crystal  space group  system  method  remark  result
alumotantite (TaAlO4)  -  (001) facet  band alignment (HSE06, as a correction to r2SCAN)  -  conduction-band discontinuity ΔE_C relative to cubic SiC at the HSE06 level 0.40 eV; E_v(cubic SiC) − E_v at the HSE06 level 2.36 eV; minimum band offset relative to cubic SiC at the most stable surface (HSE06) 0.40 eV
V2AgTlO6(100) surface  C2/c  against: SiC  band alignment (HSE06, as a correction to r2SCAN)  about 2.0 eV less on a face of like energy  conduction-band discontinuity ΔE_C relative to cubic SiC at the HSE06 level 1.70 eV